Simulation summary

At the PBE0-D3(BJ)//ωB97X-D3(BJ) level, SiH2Cl⁻ formation through loss of neutral SiH3 in DEA to gaseous Si2H5Cl (parent molecule: chlorodisilane) (remark: not checked against measurements) shows an Eth (thermochemical, 0 K) of 1.39 eV. At the B2GP-PLYP-D3(BJ)//ωB97X-D3(BJ) level, the gas-phase dissociative ionization e⁻ + V(NH2)3 → V(NH2)2⁺ + NH2 + 2 e⁻ (remark: not checked against measurements) shows an Eth (thermochemical, 0 K) of 10.29 eV. At the B2GP-PLYP-D3(BJ)//ωB97X-D3(BJ) level, the gas-phase dissociative ionization e⁻ + GeMe3(NH2) → GeMe2(NH2) + CH3⁺ + 2 e⁻ (remark: not checked against measurements) shows an Eth (thermochemical, 0 K) of 13.05 eV. According to ωB97M-V//ωB97X-D3(BJ), the gas-phase ion-pair formation e⁻ + CuCl(PMe3) → CuCl⁻ + PMe3⁺ + e⁻ (remark: not checked against measurements) has an Eth (thermochemical, 0 K) of 8.70 eV. At the CCSD(T)//ωB97X-D3(BJ) level, the gas-phase dissociative ionization e⁻ + Co(EtCp) → Co + EtCp⁺ + 2 e⁻ (remark: not checked against measurements; a ground state's spin is unsure) shows an Eth (thermochemical, 0 K) of 11.38 eV. At the ωB97M-V//ωB97X-D3(BJ) level, the reaction Rh(NH2)(g) + e⁻ → Rh⁻(g) + NH2(g) (remark: not checked against measurements; an atom's spin-orbit lowering may be too small) shows an Eth (thermochemical, 0 K) of 1.73 eV. According to CCSD(T)//ωB97X-D3(BJ), the gas-phase dissociative ionization e⁻ + SnH2(OH2) → SnH2⁺ (as loosely held pieces) + H2O + 2 e⁻ (remark: not checked against measurements) has an Eth (thermochemical, 0 K) of 8.19 eV. According to r2SCAN-D4//ωB97X-D3(BJ), the gas-phase ion-pair formation e⁻ + MgCl(NHMe) → Mg(NHMe)⁺ + Cl⁻ + e⁻ (remark: not checked against measurements) has an Eth (thermochemical, 0 K) of 8.31 eV. According to PBE0-D3(BJ)//ωB97X-D3(BJ), the gas-phase dissociative ionization e⁻ + SiMe3(OMe) → SiMe2(OMe)⁺ + CH3 + 2 e⁻ (remark: not checked against measurements) has an Eth (thermochemical, 0 K) of 9.86 eV. At the ωB97M-V//ωB97X-D3(BJ) level, the gas-phase ion-pair formation e⁻ + ZrCl3(OSiMe3) → ZrCl3⁻ + OSiMe3⁺ (rearranged) + e⁻ (remark: not checked against measurements; a ground state's spin is unsure) shows an Eth (thermochemical, 0 K) of 10.29 eV. According to PBE0-D3(BJ)//ωB97X-D3(BJ), the process TaOCl(g) + e⁻ → TaCl(g) + O⁺(g) + 2e⁻ (remark: not checked against measurements; a ground state's spin is unsure; lacks the spin-orbit correction) has an Eth (thermochemical, 0 K) of 22.05 eV. At the B2GP-PLYP-D3(BJ)//ωB97X-D3(BJ) level, the gas-phase dissociative electron attachment e⁻ + GaH(OtBu) → Ga(OtBu) + H⁻ (remark: not checked against measurements) shows an Eth (thermochemical, 0 K) of 0.48 eV.